DFT results

* reaction CH₃CH₂OH* → CH₂CH₂OH* + H* on Ru(0001) precovered with 1.3 DMBD per nm², 1.59 nm² cell, dmbd: 2,3-dimethylbutadiene: harmonic transition-state theory on RPBE//rev-vdW-DF2 log10 of the reverse rate constant in s⁻¹ at 300 °C, per site at unit coverages 6.4
* the reaction H2O2* → 2 OH* on Ir(111) precovered with 1.9 hfac per nm², 1.61 nm² cell, hfac: hexafluoroacetylacetonate: harmonic transition-state theory on rev-vdW-DF2 (remark: this method missed its lab check on clean surfaces' barriers; the layer rearranges into a higher form than its reference, and a lower one may exist; the saddle has no imaginary mode on a rigid slab; the saddle is mainly another motion than the bond's breaking) log10 of the reverse rate constant in s⁻¹ at 300 °C, per site at unit coverages -8.4
* dissociation of adsorbed N₂H₄ into 2 adsorbed NH₂ on Mo(110) at an acac precoverage of 2.3 nm⁻², 1.75 nm² cell, acac: acetylacetonate: harmonic transition-state theory on RPBE//rev-vdW-DF2 (remark: the layer rearranges into a lower form than its reference; the layer has a lower arrangement that the search missed) log10 of the reverse rate constant in s⁻¹ at 300 °C, per site at unit coverages -11.2
* the reaction AlH(CH3)2* → Al(CH3)2* + H* on Al-terminated RuAl(100) precovered with 2.5 (EtCp) per nm², 1.61 nm² cell: harmonic transition-state theory on rev-vdW-DF2 (remark: this method missed its lab check on clean surfaces' barriers; the layer rearranges into a higher form than its reference, and a lower one may exist; an adsorbed state may be short-lived; the search may have missed a lower arrangement of the layer) log10 of the reverse rate constant in s⁻¹ at 300 °C, per site at unit coverages 9.0